With r2SCAN+rVV10, we obtain for Rb4Pt in Cmcm a shear modulus of 3 GPa and an elastic modulus of 7 GPa. With r2SCAN, we obtain for NbW3 in Fm-3m a shear modulus of 127 GPa and an elastic modulus of 331 GPa. With r2SCAN+rVV10, we obtain for CdAu2SnO4 in P2/m a shear modulus of 33 GPa and an elastic modulus of 92 GPa. With r2SCAN+rVV10, we obtain for InAlSb2 in P-4m2 a shear modulus of 27 GPa and an elastic modulus of 68 GPa. Calculations on NaLiC12 in Pmmm with r2SCAN yield a shear modulus of 102 GPa and an elastic modulus of 249 GPa. With r2SCAN, we obtain for CoRuP in P4/nmm a shear modulus of 78 GPa and an elastic modulus of 212 GPa. With r2SCAN+U, we obtain for TiV2O7 in P21/c a shear modulus of 32 GPa and an elastic modulus of 76 GPa. Calculations on Sc3Os3BeGe2 in P-62m with r2SCAN yield a shear modulus of 99 GPa and an elastic modulus of 249 GPa. Calculations on Li2Pd2H5 in P4/mmm with PBEsol yield a shear modulus of 44 GPa and an elastic modulus of 113 GPa. With r2SCAN, we obtain for Hf2ONCl2 in R3m a shear modulus of 19 GPa and an elastic modulus of 50 GPa. Calculations on MnBe2As2 in P-3m1 with r2SCAN yield a shear modulus of 47.8 GPa and an elastic modulus of 121 GPa. With r2SCAN, we obtain for half-Heusler TiNiGe in F-43m a shear modulus of 94 GPa and an elastic modulus of 236 GPa. Calculations on NiBeSi in F-43m with r2SCAN yield a shear modulus of 40 GPa and an elastic modulus of 111 GPa. Calculations on Ag2ZnSnS4 in I-42m with r2SCAN yield a shear modulus of 18 GPa and an elastic modulus of 49 GPa. Calculations on Pd5CdS in P4/mmm with r2SCAN yield a shear modulus of 44 GPa and an elastic modulus of 122 GPa. With r2SCAN+rVV10, we obtain for SnSeS in P-3m1 a shear modulus of 21 GPa and an elastic modulus of 53 GPa. With r2SCAN+rVV10, we obtain for Ca2Ti2SnO8 in C2/m a shear modulus of 46 GPa and an elastic modulus of 125 GPa. Calculations on CuCdAlTe3 in Cm with r2SCAN+rVV10 yield a shear modulus of 21 GPa and an elastic modulus of 56 GPa. Calculations on Zn3TeS2 in Cc with r2SCAN yield a shear modulus of 32 GPa and an elastic modulus of 82 GPa. Calculations on Ti2Be3Si in R-3m with r2SCAN yield a shear modulus of 126 GPa and an elastic modulus of 293 GPa. With r2SCAN+rVV10, we obtain for TlAgBi2SnS5 in R3m a shear modulus of 14 GPa and an elastic modulus of 40 GPa. Calculations on Zn3SeS2 in Imm2 with r2SCAN yield a shear modulus of 34 GPa and an elastic modulus of 88 GPa. Calculations on Ni(ClO3)2 in P21/c with r2SCAN+U yield a shear modulus of 22 GPa and an elastic modulus of 53 GPa. With r2SCAN, we obtain for La3YNi2Ti2O12 in P-1 a shear modulus of 80 GPa and an elastic modulus of 208 GPa. Calculations on Cu2MgTiO4 in P2/m with r2SCAN+U yield a shear modulus of 55 GPa and an elastic modulus of 146 GPa. With r2SCAN, we obtain for AgBe3AlO5 in R-3m a shear modulus of 90 GPa and an elastic modulus of 236 GPa. With r2SCAN, we obtain for Nb2V3Ge in P63/mmc a shear modulus of 68 GPa and an elastic modulus of 183 GPa. Calculations on Nd2MgTiO6 in P21/c with r2SCAN+rVV10 yield a shear modulus of 94 GPa and an elastic modulus of 239 GPa. Calculations on PbCu2O4 in I41/a with r2SCAN+U yield a shear modulus of 59 GPa and an elastic modulus of 158 GPa. Calculations on Ti3SnN in Cmcm with r2SCAN yield a shear modulus of 70 GPa and an elastic modulus of 182 GPa. Calculations on MoReAl2Si2 in P4mm with r2SCAN yield a shear modulus of 138 GPa and an elastic modulus of 338 GPa. With LDA, we obtain for NaMg2Bi2 in C2/m a shear modulus of 14 GPa and an elastic modulus of 36 GPa.